* conversion of CH* + O* to OH* + C* on the Mo(111) slab: rev-vdW-DF2 (remark: this method missed its lab check) ETS − EIS, with the reactants adsorbed separately as the initial state 0.87 eV
* reaction Ru(CH3)Cp(CO)2* + O* → Ru(cyclo[CCHCHCHCH])(CH3)(CO)2* + OH* on Ru(0001): rev-vdW-DF2 (remark: this method missed its lab check) ETS − EIS, with the reactants adsorbed separately as the initial state 1.20 eV